Q: What does PBEsol give for Ca2LaTaO6 (C2/m)?
A: The atomic volume is 14.1 Å³ per atom.

When MnNi3 (ordered fcc, Pm-3m) is measured, the band gap is 0 eV (metallic, no gap).
Q: What does LDA give for MnNi3 (I4/mmm) (remark: not the ground state)?
A: The theoretical band gap E_g is 0.00 eV.

Q: What does PBEsol give for a neutral vacant Sn site in SrMnSn (P4/nmm) (periodic cell with 24 atoms)?
A: The maximum atom-resolved spin moment is 3.757 μ_B.

Experiment gives undoped Nb2O5 (phase not stated) a band gap of 3.4 eV (approximate).
Task: estimate the HSE06 result for Rh substituting for Nb in B-Nb2O5 (C2/c) (1 in 8).
Answer: theoretical largest energy gap near the Fermi level 1.961 eV, theoretical energy gap between occupied and unoccupied states 1.961 eV, M_tot per cell 2 μ_B and maximum atom-resolved spin moment 0.805 μ_B

Task: estimate the PET-OMat-S (machine-learned potential) result for a neutral Cs vacancy in CsZn2BO3Cl2 (R32) (36-atom cell, from the pure elements).
Answer: formation energy 3.74 eV

Task: estimate the MACE-MPA-0 (machine-learned potential) result for a (1 0 0) slab of Ti2VC3 (I4/mmm) (film thickness 7.5 Å).
Answer: surface energy σ 3.19 J m-2

Task: estimate the SevenNet-0 (machine-learned potential) result for LaY5As6 (C2/m).
Answer: min. optical phonon freq. at Γ (imag. as negative) 83.38 1/cm

Task: estimate the SevenNet-0+D3(BJ) (machine-learned potential) result for a neutral vacant Al site in GaAlBN3 (P21) (36 atoms per supercell, pure elements as reference).
Answer: formation energy 7.54 eV